Computed values

We ran r2SCAN on Zr₂Cd [#139] and found that its ΔEf is -0.1 eV/atom. When K₂TlBi [#225] is calculated with r2SCAN+rVV10, the ΔEf is -0.3 eV/atom. We ran HSE06 on CsBeF3 [Pnma] and found that its ΔEf is -3.3 eV/atom. When Be₄Cl₃F₅ [#1] is calculated with r2SCAN, the ΔEf is -2.8 eV/atom.